DFT results

AcB4 (P4/mbm, no. 127)
functional: r²SCAN
signed spin polarisation of the current (majority +, minority −): 0.00 %
min. plasma freq. over all directions: 2.36 eV
largest principal value of the plasma frequency tensor: 3.26 eV
ρλ product: 40.1 10⁻¹⁶ Ω m²
(ρλ)_min (best transport axis): 27.2 10⁻¹⁶ Ω m²
worst-axis ρλ product: 52.6 10⁻¹⁶ Ω m²

CdPd2Ti3O (Fd-3m, no. 227)
functional: r²SCAN
signed spin polarisation of the current (majority +, minority −): 0.00 %
min. plasma freq. over all directions: 2.02 eV
largest principal value of the plasma frequency tensor: 2.02 eV
ρλ product: 28.2 10⁻¹⁶ Ω m²
(ρλ)_min (best transport axis): 28.2 10⁻¹⁶ Ω m²
worst-axis ρλ product: 28.2 10⁻¹⁶ Ω m²

MnMo2B2 (P4/mbm, no. 127)
functional: r²SCAN
signed spin polarisation of the current (majority +, minority −): 0.00 %
min. plasma freq. over all directions: 3.09 eV
largest principal value of the plasma frequency tensor: 3.30 eV
ρλ product: 19.0 10⁻¹⁶ Ω m²
(ρλ)_min (best transport axis): 17.9 10⁻¹⁶ Ω m²
worst-axis ρλ product: 19.6 10⁻¹⁶ Ω m²

Y5Pd2Bi (I4/mcm)
functional: r²SCAN
signed spin polarisation of the current (majority +, minority −): 0.00 %
min. plasma freq. over all directions: 1.82 eV
largest principal value of the plasma frequency tensor: 1.92 eV
ρλ product: 34.6 10⁻¹⁶ Ω m²
(ρλ)_min (best transport axis): 32.4 10⁻¹⁶ Ω m²
worst-axis ρλ product: 35.9 10⁻¹⁶ Ω m²

W2Hf2SrK3O12 (P-4m2, no. 115)
functional: r²SCAN+rVV10
signed spin polarisation of the current (majority +, minority −): 0.00 %
rms Fermi velocity: 4.51 10⁵ m/s
min. plasma freq. over all directions: 2.71 eV
ρλ product: 30.1 10⁻¹⁶ Ω m²
(ρλ)_min (best transport axis): 30.0 10⁻¹⁶ Ω m²
worst-axis ρλ product: 30.2 10⁻¹⁶ Ω m²

PdY (Cmcm, no. 63)
functional: r²SCAN
signed spin polarisation of the current (majority +, minority −): 0.00 %
min. plasma freq. over all directions: 3.63 eV
largest principal value of the plasma frequency tensor: 5.78 eV
ρλ product: 12.4 10⁻¹⁶ Ω m²
(ρλ)_min (best transport axis): 8.7 10⁻¹⁶ Ω m²
worst-axis ρλ product: 22.5 10⁻¹⁶ Ω m²

Hf3CaS6 (C2/m, no. 12)
functional: r²SCAN+rVV10
signed spin polarisation of the current (majority +, minority −): 0.00 %
rms Fermi velocity: 6.01 10⁵ m/s
min. plasma freq. over all directions: 1.48 eV
ρλ product: 21.5 10⁻¹⁶ Ω m²
(ρλ)_min (best transport axis): 14.7 10⁻¹⁶ Ω m²
worst-axis ρλ product: 130.9 10⁻¹⁶ Ω m²

Sn4S5 (I4/m, no. 87)
functional: r²SCAN+rVV10
signed spin polarisation of the current (majority +, minority −): 0.00 %
rms Fermi velocity: 5.43 10⁵ m/s
min. plasma freq. over all directions: 3.16 eV
ρλ product: 23.5 10⁻¹⁶ Ω m²
(ρλ)_min (best transport axis): 18.4 10⁻¹⁶ Ω m²
worst-axis ρλ product: 27.4 10⁻¹⁶ Ω m²

AcTa2O6 (P4/mmm)
functional: r²SCAN+rVV10
signed spin polarisation of the current (majority +, minority −): 0.00 %
rms Fermi velocity: 6.07 10⁵ m/s
min. plasma freq. over all directions: 3.43 eV
ρλ product: 23.1 10⁻¹⁶ Ω m²
(ρλ)_min (best transport axis): 20.2 10⁻¹⁶ Ω m²
worst-axis ρλ product: 24.9 10⁻¹⁶ Ω m²

PdRb4 (Pmmn, no. 59)
functional: r²SCAN+rVV10
signed spin polarisation of the current (majority +, minority −): 0.00 %
rms Fermi velocity: 5.58 10⁵ m/s
min. plasma freq. over all directions: 1.08 eV
ρλ product: 39.6 10⁻¹⁶ Ω m²
worst-axis ρλ product: 192.7 10⁻¹⁶ Ω m²
a-axis plasma frequency: 2.99 eV

HfSc2MgDy6S14 (P2/m, no. 10)
functional: r²SCAN+rVV10
signed spin polarisation of the current (majority +, minority −): 0.00 %
rms Fermi velocity: 3.53 10⁵ m/s
min. plasma freq. over all directions: 0.88 eV
ρλ product: 58.5 10⁻¹⁶ Ω m²
(ρλ)_min (best transport axis): 31.0 10⁻¹⁶ Ω m²
worst-axis ρλ product: 168.5 10⁻¹⁶ Ω m²

Au3PtH (P3m1, no. 156)
functional: r²SCAN
signed spin polarisation of the current (majority +, minority −): 0.00 %
min. plasma freq. over all directions: 6.99 eV
largest principal value of the plasma frequency tensor: 8.23 eV
ρλ product: 9.4 10⁻¹⁶ Ω m²
(ρλ)_min (best transport axis): 8.4 10⁻¹⁶ Ω m²
worst-axis ρλ product: 12.5 10⁻¹⁶ Ω m²

Al2CN (Pm)
functional: r²SCAN
signed spin polarisation of the current (majority +, minority −): -10 %
min. plasma freq. over all directions: 0.43 eV
largest principal value of the plasma frequency tensor: 6.11 eV
ρλ product: 28.3 10⁻¹⁶ Ω m²
(ρλ)_min (best transport axis): 9.5 10⁻¹⁶ Ω m²
rms Fermi velocity: 7.17 10⁵ m/s

Ti4C3 (C2/m)
functional: r²SCAN
signed spin polarisation of the current (majority +, minority −): 0.00 %
min. plasma freq. over all directions: 2.42 eV
largest principal value of the plasma frequency tensor: 4.38 eV
ρλ product: 15.9 10⁻¹⁶ Ω m²
(ρλ)_min (best transport axis): 10.9 10⁻¹⁶ Ω m²
worst-axis ρλ product: 29.8 10⁻¹⁶ Ω m²

La5Rh3 (Pnma)
functional: r²SCAN
signed spin polarisation of the current (majority +, minority −): 0.00 %
min. plasma freq. over all directions: 1.55 eV
largest principal value of the plasma frequency tensor: 1.82 eV
ρλ product: 39.0 10⁻¹⁶ Ω m²
(ρλ)_min (best transport axis): 34.2 10⁻¹⁶ Ω m²
worst-axis ρλ product: 45.4 10⁻¹⁶ Ω m²

AlGa3Cu3 (P-3m1, no. 164)
functional: r²SCAN
signed spin polarisation of the current (majority +, minority −): 0.00 %
min. plasma freq. over all directions: 5.48 eV
largest principal value of the plasma frequency tensor: 7.29 eV
ρλ product: 11.0 10⁻¹⁶ Ω m²
(ρλ)_min (best transport axis): 9.6 10⁻¹⁶ Ω m²
worst-axis ρλ product: 15.8 10⁻¹⁶ Ω m²

In3Te4 (R-3m, no. 166)
functional: r²SCAN
signed spin polarisation of the current (majority +, minority −): 0.00 %
min. plasma freq. over all directions: 1.94 eV
largest principal value of the plasma frequency tensor: 3.69 eV
ρλ product: 39.3 10⁻¹⁶ Ω m²
(ρλ)_min (best transport axis): 30.5 10⁻¹⁶ Ω m²
worst-axis ρλ product: 94.2 10⁻¹⁶ Ω m²

Ba2BiCdO6 (R-3)
functional: r²SCAN
signed spin polarisation of the current (majority +, minority −): 0.00 %
min. plasma freq. over all directions: 2.42 eV
largest principal value of the plasma frequency tensor: 2.66 eV
ρλ product: 25.4 10⁻¹⁶ Ω m²
(ρλ)_min (best transport axis): 23.2 10⁻¹⁶ Ω m²
worst-axis ρλ product: 26.6 10⁻¹⁶ Ω m²

Au3Hf2 (I4/mmm, no. 139)
functional: r²SCAN+rVV10
signed spin polarisation of the current (majority +, minority −): 0.00 %
rms Fermi velocity: 3.54 10⁵ m/s
min. plasma freq. over all directions: 2.06 eV
ρλ product: 17.1 10⁻¹⁶ Ω m²
(ρλ)_min (best transport axis): 13.3 10⁻¹⁶ Ω m²
worst-axis ρλ product: 39.8 10⁻¹⁶ Ω m²

NbTiS3 (R-3, no. 148)
functional: r²SCAN
signed spin polarisation of the current (majority +, minority −): 0.00 %
min. plasma freq. over all directions: 1.59 eV
largest principal value of the plasma frequency tensor: 2.26 eV
ρλ product: 29.5 10⁻¹⁶ Ω m²
(ρλ)_min (best transport axis): 24.9 10⁻¹⁶ Ω m²
worst-axis ρλ product: 46.5 10⁻¹⁶ Ω m²

MoGa2S2 (P6_3/mmc, no. 194)
functional: r²SCAN
signed spin polarisation of the current (majority +, minority −): 0.00 %
min. plasma freq. over all directions: 4.12 eV
largest principal value of the plasma frequency tensor: 6.26 eV
ρλ product: 13.8 10⁻¹⁶ Ω m²
(ρλ)_min (best transport axis): 12.4 10⁻¹⁶ Ω m²
worst-axis ρλ product: 17.9 10⁻¹⁶ Ω m²

SnNb2O5F (Pmm2)
functional: r²SCAN
signed spin polarisation of the current (majority +, minority −): 0.00 %
min. plasma freq. over all directions: 2.00 eV
largest principal value of the plasma frequency tensor: 3.02 eV
ρλ product: 30.2 10⁻¹⁶ Ω m²
(ρλ)_min (best transport axis): 25.4 10⁻¹⁶ Ω m²
worst-axis ρλ product: 47.8 10⁻¹⁶ Ω m²

Ti3PdN (Pm-3m)
functional: r²SCAN
signed spin polarisation of the current (majority +, minority −): 0.00 %
min. plasma freq. over all directions: 3.44 eV
largest principal value of the plasma frequency tensor: 3.44 eV
ρλ product: 16.6 10⁻¹⁶ Ω m²
(ρλ)_min (best transport axis): 16.6 10⁻¹⁶ Ω m²
worst-axis ρλ product: 16.6 10⁻¹⁶ Ω m²

AlGe2N4 (I-42d, no. 122)
functional: r²SCAN
signed spin polarisation of the current (majority +, minority −): -100 %
min. plasma freq. over all directions: 2.28 eV
largest principal value of the plasma frequency tensor: 2.28 eV
ρλ product: 35.9 10⁻¹⁶ Ω m²
(ρλ)_min (best transport axis): 35.9 10⁻¹⁶ Ω m²
worst-axis ρλ product: 36.0 10⁻¹⁶ Ω m²

Al4Ir (C2/m, no. 12)
functional: r²SCAN
signed spin polarisation of the current (majority +, minority −): 0.00 %
min. plasma freq. over all directions: 2.92 eV
largest principal value of the plasma frequency tensor: 6.10 eV
ρλ product: 20.5 10⁻¹⁶ Ω m²
(ρλ)_min (best transport axis): 11.7 10⁻¹⁶ Ω m²
worst-axis ρλ product: 40.5 10⁻¹⁶ Ω m²

TiZr5Sc3 (P-62m, no. 189)
functional: r²SCAN
signed spin polarisation of the current (majority +, minority −): 0.00 %
min. plasma freq. over all directions: 2.38 eV
largest principal value of the plasma frequency tensor: 3.85 eV
ρλ product: 17.7 10⁻¹⁶ Ω m²
(ρλ)_min (best transport axis): 12.4 10⁻¹⁶ Ω m²
worst-axis ρλ product: 22.5 10⁻¹⁶ Ω m²

Hf3ScN4 (Pm-3m, no. 221)
functional: r²SCAN
signed spin polarisation of the current (majority +, minority −): 0.00 %
min. plasma freq. over all directions: 8.02 eV
largest principal value of the plasma frequency tensor: 8.02 eV
ρλ product: 8.3 10⁻¹⁶ Ω m²
(ρλ)_min (best transport axis): 8.3 10⁻¹⁶ Ω m²
worst-axis ρλ product: 8.3 10⁻¹⁶ Ω m²

Sc3MgN4 (Pm-3m, no. 221)
functional: r²SCAN
signed spin polarisation of the current (majority +, minority −): -36 %
min. plasma freq. over all directions: 3.19 eV
largest principal value of the plasma frequency tensor: 3.19 eV
ρλ product: 16.2 10⁻¹⁶ Ω m²
(ρλ)_min (best transport axis): 16.2 10⁻¹⁶ Ω m²
worst-axis ρλ product: 16.2 10⁻¹⁶ Ω m²

PrNi2 (Fd-3m)
functional: r²SCAN
signed spin polarisation of the current (majority +, minority −): 0.00 %
min. plasma freq. over all directions: 3.43 eV
largest principal value of the plasma frequency tensor: 3.43 eV
ρλ product: 18.7 10⁻¹⁶ Ω m²
(ρλ)_min (best transport axis): 18.7 10⁻¹⁶ Ω m²
worst-axis ρλ product: 18.7 10⁻¹⁶ Ω m²

Ru2YSi2 (I4/mmm, no. 139)
functional: r²SCAN+rVV10
signed spin polarisation of the current (majority +, minority −): 0.00 %
rms Fermi velocity: 5.88 10⁵ m/s
min. plasma freq. over all directions: 4.28 eV
ρλ product: 13.2 10⁻¹⁶ Ω m²
(ρλ)_min (best transport axis): 9.8 10⁻¹⁶ Ω m²
worst-axis ρλ product: 16.0 10⁻¹⁶ Ω m²

Sc3Te2Se (R-3m, no. 166)
functional: r²SCAN
signed spin polarisation of the current (majority +, minority −): -10 %
min. plasma freq. over all directions: 2.43 eV
largest principal value of the plasma frequency tensor: 3.04 eV
ρλ product: 20.0 10⁻¹⁶ Ω m²
(ρλ)_min (best transport axis): 18.3 10⁻¹⁶ Ω m²
worst-axis ρλ product: 24.8 10⁻¹⁶ Ω m²

Ni2Si (P-62m, no. 189)
functional: r²SCAN
signed spin polarisation of the current (majority +, minority −): 0.00 %
min. plasma freq. over all directions: 3.57 eV
largest principal value of the plasma frequency tensor: 4.80 eV
ρλ product: 14.8 10⁻¹⁶ Ω m²
(ρλ)_min (best transport axis): 9.5 10⁻¹⁶ Ω m²
worst-axis ρλ product: 20.4 10⁻¹⁶ Ω m²